Q: What does r²SCAN give for CaAlSiN3 (CASN) in Cc?
A: The formation enthalpy is -1.4 eV/atom.

Task: estimate the r²SCAN result for Ti3Sn2C2 in P-3m1.
Answer: formation enthalpy -0.7 eV/atom

Q: What does r²SCAN give for (H3O)PbI3 in R3c?
A: The formation enthalpy is -0.7 eV/atom.

Task: estimate the r²SCAN result for Sr2SnTe3 in Imm2.
Answer: formation enthalpy -1.4 eV/atom